With ωB97M-V/SMD//B3LYP-D4, we obtain for the aqueous cleavage of the Si-O bond of Si(OH)3-OSi(OSiH3)3 (a cluster model of SiO2) by acid hydrolysis with H3O⁺ (3 further explicit waters, etchant at 1 mol/L, associative path) (remark: this method missed its lab check; probably too high, as the hydronium must stay beside the bond) a G_rel of the reactant complex (RC) at 25 °C, with the infinitely separated reactants set to zero of 33.9 kJ/mol, a ΔG‡(TS1) vs. separated reactants (Si–O formation + H transfer, 25 °C) of 84.5 kJ/mol, a ΔG(INT) vs. separated reactants (adduct, 25 °C) of 83.1 kJ/mol, a G(TS2) − G(separated reactants) for Si–O bond breaking with H transfer at 25 °C of 86.2 kJ/mol and a Gibbs free energy of the product complex relative to the separated reactants at 25 °C of 58.4 kJ/mol.
Calculations on the aqueous cleavage of the Ge-S bond of Ge(OH)3-SGeH3 (a cluster model of sulfur-passivated germanium) by HF (3 further explicit waters, etchant at 1 mol/L, associative path) with ωB97M-V/C-PCM//B3LYP-D4 (remark: this method missed its lab check) yield a G_rel of the reactant complex (RC) at 25 °C, with the infinitely separated reactants set to zero of 23.9 kJ/mol, a ΔG‡(TS1) vs. separated reactants (Ge–F formation + H transfer, 25 °C) of 43.6 kJ/mol, a free energy of intermediate 1 (adduct) at 25 °C with respect to the separated reactants of 23.3 kJ/mol, a relative Gibbs energy of TS2 (hydrogen transfer, 25 °C, separated reactants as zero) of 63.6 kJ/mol and a G(INT2, adduct) − G(separated reactants) at 25 °C of 51.2 kJ/mol.
Calculations on Si-Si scission by HF2⁻(aq) (Si model cluster: SiF3-SiH(SiH3)2) (3 additional explicit water molecules, 1 M etchant, associative mechanism) with r2SCAN-D4/SMD//B3LYP-D4 (remark: this method missed its lab check) yield a G_rel of the reactant complex (RC) at 25 °C, with the infinitely separated reactants set to zero of 20.0 kJ/mol, a free energy of intermediate 1 (adduct) at 25 °C with respect to the separated reactants of -26.6 kJ/mol, a relative Gibbs energy of TS2 (Si-F formation and H transfer, 25 °C, separated reactants = 0) of -2.2 kJ/mol, a G(INT2, adduct) − G(separated reactants) at 25 °C of -20.5 kJ/mol, a Gibbs energy of the third transition state relative to the separated reactants (Si-Si breaks and 2 H transfers, 25 °C) of 13.0 kJ/mol and a Gibbs free energy of the product complex relative to the separated reactants at 25 °C of -139.2 kJ/mol.
Calculations on wet-chemical scission of the organosilicate low-k model compound Si(CH3)2(OH)–OSi(OH)3 at its Si–O bond by HF combined with H3PO4 in aqueous medium (extra explicit H2O: 3, etchant: 1 mol/L, preassociated, mechanism: associative) with r2SCAN-D4/SMD//B3LYP-D4 (remark: this method missed its lab check) yield a G_rel of the reactant complex (RC) at 25 °C, with the infinitely separated reactants set to zero of 1.0 kJ/mol, a relative Gibbs free energy of TS1 (Si-F bond forming and 3 H transfers, 25 °C, separated reactants set to zero) of 71.3 kJ/mol, a free energy of intermediate 1 (adduct) at 25 °C with respect to the separated reactants of 47.8 kJ/mol, a G(INT2, adduct) − G(separated reactants) at 25 °C of 62.8 kJ/mol and a Gibbs free energy of the product complex relative to the separated reactants at 25 °C of -8.9 kJ/mol.
With ωB97M-V/C-PCM//B3LYP-D4, we obtain for the aqueous cleavage of the Sc-O bond of ScF2(H2O)-OSc(OH)2(H2O) (a cluster model of Sc2O3) by F⁻ (3 further explicit waters, etchant at 1 mol/L, a path on which the metal first binds the new group) (remark: this method missed its lab check; includes the metal's uptake of water; the metal may hold too few waters; forms with a further bridge, which can be much lower, were left out) a G_rel of the reactant complex (RC) at 25 °C, with the infinitely separated reactants set to zero of -112.6 kJ/mol, a relative free energy ΔG of IM1 at 25 °C (bond still intact, new ligand other than water at the metal centre, separated reactants taken as zero) of -148.5 kJ/mol, a free energy at 25 °C of the second activated complex (2 hydrogen transfers) relative to the sum of the individual reactant free energies of -94.9 kJ/mol, a Gibbs free energy of the second intermediate (bond intact, new non-water ligand on the metal) relative to the separated reactants at 25 °C of -96.9 kJ/mol and a Gibbs free energy change from the isolated reactants to transition state 3 (scandium–oxygen bond scission) at 25 °C of -94.5 kJ/mol.
With PBE0-D3(BJ)/SMD//B3LYP-D4, we obtain for the cleavage of the B–O bond in the borosilicate glass model cluster B(OH)2–OSi(OH)3 by aqueous F⁻ (6 additional explicit water molecules, 1 M etchant, associative mechanism) (remark: this method missed its lab check) a G_rel of the reactant complex (RC) at 25 °C, with the infinitely separated reactants set to zero of -3.5 kJ/mol, a Gibbs free energy of the first transition state (B-F bond formation) relative to the separated reactants at 25 °C of 26.3 kJ/mol, a ΔG(INT) vs. separated reactants (adduct, 25 °C) of -7.9 kJ/mol, a relative free energy of TS2 at 25 °C (B-O cleavage, separated reactants taken as zero) of 46.5 kJ/mol and a Gibbs free energy of the product complex relative to the separated reactants at 25 °C of -1.2 kJ/mol.
With PBE0-D3(BJ)/SMD//B3LYP-D4, we obtain for the breaking of the In-O bond in a cluster model of In2O3, InF2(H2O)-OIn(OH)2(H2O), on reaction with HF2⁻ in the aqueous phase (3 additional explicit water molecules, 1 M etchant, pathway in which the metal first binds the incoming group) (remark: this method missed its lab check; includes the metal's uptake of water; the metal may hold too few waters; forms with a further bridge, which can be much lower, were left out) a G_rel of the reactant complex (RC) at 25 °C, with the infinitely separated reactants set to zero of -66.9 kJ/mol, a Gibbs free energy of the first transition state (In-F bond formation) relative to the separated reactants at 25 °C of -27.5 kJ/mol and a ΔG(separated reactants → Int3, 25 °C) with the bond unbroken and a new metal-bound group other than H₂O of -42.3 kJ/mol.
Calculations on rupture of the Si–O linkage of Si(C2H5)(CH3)2–OSiH3 by aqueous F⁻, as a cluster model of a silylated oxide or low-k film (3 additional explicit water molecules, 1 M etchant, associative mechanism) with r2SCAN-D4/SMD//B3LYP-D4 (remark: this method missed its lab check) yield a G_rel of the reactant complex (RC) at 25 °C, with the infinitely separated reactants set to zero of 34.8 kJ/mol, a Gibbs free energy of the first transition state (Si-F bond formation) relative to the separated reactants at 25 °C of 91.1 kJ/mol, a ΔG(INT) vs. separated reactants (adduct, 25 °C) of 79.2 kJ/mol, a relative free energy of TS2 at 25 °C (Si-O cleavage, separated reactants taken as zero) of 82.4 kJ/mol and a Gibbs free energy of the product complex relative to the separated reactants at 25 °C of 46.6 kJ/mol.
With ωB97M-V/C-PCM//B3LYP-D4, we obtain for W–O bond cleavage in WO2(OH)-OWO2OH (a cluster model of WO3) by F⁻ in aqueous solution (1 supplementary explicit water, [etchant] 1 mol/L, the new group coordinating to the metal as the first step) (remark: this method missed its lab check; includes the metal's uptake of water; the metal may hold too few waters; with so few waters the separated reactants lie too high, so the etchant seems too reactive; forms with a further bridge, which can be much lower, were left out) a G_rel of the reactant complex (RC) at 25 °C, with the infinitely separated reactants set to zero of -86.5 kJ/mol, a ΔG‡(TS1) vs. separated reactants (W–F formation + H transfer, 25 °C) of -93.5 kJ/mol, a G_rel of the intermediate after coordination of a new non-water ligand to the metal and before bond cleavage (25 °C, reference: separated reactants) of -128.9 kJ/mol and a Gibbs free energy of the product complex relative to the separated reactants at 25 °C of -88.0 kJ/mol.
With ωB97M-V/SMD//B3LYP-D4, we obtain for oxidation of the Si-Si bond of cluster-model SiGe, Si(OH)3-Si(SiH3)(GeH3)2, by peracetic acid (PAA) in water (3 extra explicit H2O, [etchant] = 1 M, multistep oxidation pathway) (remark: this method missed its lab check) a G_rel of the reactant complex (RC) at 25 °C, with the infinitely separated reactants set to zero of 12.8 kJ/mol, a ΔG‡(TS1) vs. separated reactants (Si–O formation + H transfer, 25 °C) of 70.6 kJ/mol, a free energy of intermediate 1 (adduct) at 25 °C with respect to the separated reactants of 63.8 kJ/mol, a G(INT2, adduct) − G(separated reactants) at 25 °C of 40.5 kJ/mol, a ΔG of TS3 relative to separated reactants (Si–O formation, Si–Si and O–O scission, H transfer, 25 °C) of 67.8 kJ/mol and a Gibbs free energy of the product complex relative to the separated reactants at 25 °C of -510.6 kJ/mol.
With PBE0-D3(BJ)/SMD//B3LYP-D4, we obtain for the aqueous cleavage of the Cd-Se bond of Cd(OH)(H2O)2-SeH (a cluster model of CdSe) by HF (3 further explicit waters, etchant at 1 mol/L, a path on which the metal first binds the new group) (remark: this method missed its lab check; includes the metal's uptake of water; the metal may hold too few waters) a G_rel of the reactant complex (RC) at 25 °C, with the infinitely separated reactants set to zero of -36.4 kJ/mol, a Gibbs free energy of the first transition state (Cd-F bond formation) relative to the separated reactants at 25 °C of -25.5 kJ/mol, a G_rel of the intermediate after coordination of a new non-water ligand to the metal and before bond cleavage (25 °C, reference: separated reactants) of -45.5 kJ/mol, a ΔG of TS2 relative to the separated reactants (Cd–O formation and Cd–Se cleavage, 25 °C) of 30.8 kJ/mol and a Gibbs free energy of the product complex relative to the separated reactants at 25 °C of 16.3 kJ/mol.
With LC-ωPBE-D3(BJ)/SMD//B3LYP-D4, we obtain for Ge–Si bond oxidation in Ge(SiH3)(OH)F-SiH3 (SiGe model cluster) by aqueous HO2⁻ (3 extra explicit H2O, [etchant] = 1 M, multistep oxidation pathway) (remark: this method missed its lab check) a G_rel of the reactant complex (RC) at 25 °C, with the infinitely separated reactants set to zero of -1.1 kJ/mol, a ΔG(IM1) vs. separated reactants (bond intact, 25 °C) of 1.0 kJ/mol, a relative Gibbs free energy of intermediate 2 at 25 °C (bond broken and not replaced, separated reactants = 0) of -1.7 kJ/mol, a Gibbs energy of the third transition state relative to the separated reactants (Ge-O forms, O-O breaks and H transfer, 25 °C) of 42.1 kJ/mol and a Gibbs free energy of the product complex relative to the separated reactants at 25 °C of -483.0 kJ/mol.
Calculations on the aqueous oxidation of the Si-Sb bond of SiH2(OH)-SbH2 (a cluster model of antimony-doped silicon) by H2O2 with HCl (3 additional explicit water molecules, 1 M preassociated etchant, stepwise oxidation) with r2SCAN-D4/SMD//B3LYP-D4 (remark: this method missed its lab check) yield a G_rel of the reactant complex (RC) at 25 °C, with the infinitely separated reactants set to zero of 15.8 kJ/mol, a ΔG‡(TS1) vs. separated reactants (Si–O formation + H transfer, 25 °C) of 55.6 kJ/mol, a ΔG(INT) vs. separated reactants (adduct, 25 °C) of 45.9 kJ/mol, a Gibbs free energy of TS2 relative to separated reactants (Sb–O formation, Si–Sb cleavage, O–O cleavage and 3 H transfers, 25 °C) of 45.5 kJ/mol and a Gibbs free energy of the product complex relative to the separated reactants at 25 °C of -438.1 kJ/mol.
With r2SCAN-D4/SMD//B3LYP-D4, we obtain for the breaking of the Si-Ge bond in a cluster model of SiGe, Si(GeH3)(OH)2-GeH3, on reaction with HF2⁻ in the aqueous phase (2 additional explicit water molecules, 1 M etchant, associative mechanism) (remark: this method missed its lab check) a G_rel of the reactant complex (RC) at 25 °C, with the infinitely separated reactants set to zero of 7.8 kJ/mol, a Gibbs free energy of the first transition state (Si-F bond formation) relative to the separated reactants at 25 °C of 45.0 kJ/mol, a free energy of intermediate 1 (adduct) at 25 °C with respect to the separated reactants of 27.2 kJ/mol, a relative free energy of TS2 at 25 °C (Si-Ge cleavage, separated reactants taken as zero) of 35.0 kJ/mol, a ΔG(separated reactants → Int2) at 25 °C, with the bond cleaved and a new substituent on the central atom of 3.9 kJ/mol and a Gibbs energy ΔG of transition state 3 (involving 3 hydrogen transfers) at 25 °C referenced to the reactants at infinite separation of 5.0 kJ/mol.
With PBE0-D3(BJ)/SMD//B3LYP-D4, we obtain for Si–Ge bond oxidation in SiH2(GeH3)-GeH3 (SiGe model cluster) by aqueous HO2⁻ (4 extra explicit H2O, [etchant] = 1 M, multistep oxidation pathway) (remark: this method missed its lab check) a G_rel of the reactant complex (RC) at 25 °C, with the infinitely separated reactants set to zero of 21.9 kJ/mol, a Gibbs free energy of the first transition state (Si-O bond formation) relative to the separated reactants at 25 °C of 40.6 kJ/mol, a ΔG(INT) vs. separated reactants (adduct, 25 °C) of 21.5 kJ/mol, a G(TS2) − G(separated reactants) at 25 °C (TS2: Ge–O formation, Si–Ge and O–O cleavage, H transfer) of 43.6 kJ/mol and a Gibbs free energy of the product complex relative to the separated reactants at 25 °C of -400.0 kJ/mol.
Calculations on water attack on cluster-modeled AlP (AlCl2(H2O)-PH2) with Al-P bond rupture in aqueous solution (3 extra explicit H2O, pure water, hydrolysis reaction) with LC-ωPBE-D3(BJ)/SMD//B3LYP-D4 (remark: this method missed its lab check; includes the metal's uptake of water; the metal may hold too few waters) yield a G_rel of the reactant complex (RC) at 25 °C, with the infinitely separated reactants set to zero of -10.8 kJ/mol, a free energy ΔG at 25 °C of the first activated complex, for transfer of H, taking the separated reactants as zero of 17.7 kJ/mol, a relative Gibbs free energy of the intermediate at 25 °C (bond not yet cleaved, nothing new on the metal centre apart from water, separated reactants = 0) of -63.5 kJ/mol, a relative free energy of TS2 at 25 °C (Al-P cleavage, separated reactants taken as zero) of -61.4 kJ/mol and a Gibbs free energy of the product complex relative to the separated reactants at 25 °C of -86.1 kJ/mol.